Calculated properties

Formula  System  Theory  Coverage-averaged adsorption energy at 14.3/nm², per adsorbate, negative when stable [eV]  Coverage-averaged adsorption energy at 17.8/nm², per adsorbate, negative when stable [eV]
NO overlayer on Mo(110)  in-plane cell area 1.12 nm²  optB88-vdW//rev-vdW-DF2  -2.60  -2.08